{"compound": "NaBiSSe", "space_group": "R3m", "method": "PET-MAD-S 1.6 (machine-learned potential)", "VRH shear modulus G [GPa]": 24.46, "isotropic Young's modulus in the Voigt–Reuss–Hill (VRH) scheme [GPa]": 60.72, "C11 [GPa]": 79.81, "C12 [GPa]": 23.86, "C13 [GPa]": 23.26, "C33 [GPa]": 56.59}
{"compound": "Cd3HgS3Se", "space_group": "R3m", "system": "in the HgZn3S3Se lattice", "method": "PBEsol", "remark": "without LO-TO splitting", "maximum zone-center phonon frequency (no LO-TO splitting) [cm⁻¹]": 372}